Calculated properties

Crystal	Space group	Method	Theoretical electronic band gap [eV]
Na$_3$TlLa$_4$Se$_8$	R-3m	QSGW	2.67